Calculated properties

NaTlS [P3m1] by DFT (LDA) -> V/N 24.6 A^3/atom
Zn₂Si [Fm3̄m, #225] by vdW-DF2 -> V/N 19.3 A^3/atom
wolframite-type TaScO₄ [P2/c, #13], biaxially strained by -0.75% in the (010) plane by SevenNet-0 (machine-learned potential) -> V/N 11.9 A^3/atom
Sc₂AsTe [R3m, #160] by DFT (PBEsol) -> V/N 22.1 A^3/atom
La2Sc3P4As [Imm2], +2.4% biaxial strain in the (010) plane by DFT (PBEsol) -> minimum optical phonon frequency ω_min at the Γ point (imaginary modes negative) 63.48 1/cm
TaNaLi₂S₄ [P4̄2m, #111], biaxially strained by +1.5% in the (001) plane by DFT (r2SCAN) -> V/N 32.7 A^3/atom
YB₂C₂ [I4/mcm, #140] by DFT (PBEsol) -> V/N 10.0 A^3/atom
KNS₃ [R3m, #160] by hybrid DFT (HSE06) (remark: without LO-TO splitting) -> top zone-centre optical mode 856 1/cm